Computed values

Crystal & System & Theory & Bader partial charge on the reacting W atom in the transition-state structure [e] & Bader partial charge on the reacting C atom in the transition-state structure [e] & Bader partial charge on the reacting H atom in the transition-state structure [e] \\
\hline
bare W(110) slab & reaction Hf(NMe2)4 → C8H23HfN4* + H* (by C-H scission; Hf(NMe2)4 = tetrakis(dimethylamido)hafnium) at a full inhibitor layer of aniline (bound by aniline → C6H6N* + ½ H2; 2.0 per nm²), 1.48 nm² supercell & r2SCAN+rVV10 & 0.20 & 0.23 & -0.20 \\